compound  case  functional  result
cod adsorbed on Ir(111)  cod: 1,5-cyclooctadiene  rev-vdW-DF2  minimum bond length from adsorbed-species carbon to surface iridium 2.16 Å; longest C–C bond in the adsorbed species 1.53 Å
CH3C adsorbed on Si-terminated IrSi(011) (axes b < a < c)  -  rev-vdW-DF2  minimum bond length from adsorbed-species carbon to surface iridium 1.92 Å; internal C-C bond length of the adsorbate 1.47 Å; max. C-H bond length (adsorbate) 1.11 Å
Cp adsorbed on Al/Ir-terminated IrAl(110)  -  rev-vdW-DF2  minimum bond length from adsorbed-species carbon to surface iridium 2.22 Å; minimum bond length from adsorbed-species carbon to surface aluminum 2.54 Å; longest C–C bond in the adsorbed species 1.50 Å